Simulation summary

With DFT-r2SCAN, we obtain for oxygen at an interstitial site near the junction of orthorhombic-phase HfO2(100) and amorphous SiO2 (amorphous SiO2 layer, 6.2 Å away from interface 2, bonded to 2 silicon atom(s) when the charge is 0 and 2 when it is -2) (remark: one site in one model; shallow levels aren't counted; its depth differs with its charge) a most stable charge state for E_F at the valence band maximum of orthorhombic HfO2 of 0.00 e and a stable charge state with the Fermi level at the CBM of orthorhombic HfO2 of -2 e.